First-principles data

DFT (r2SCAN) predicts that Pd6AlSb (P4/mmm) has a mean atomic volume of 15.3 Å³ per atom.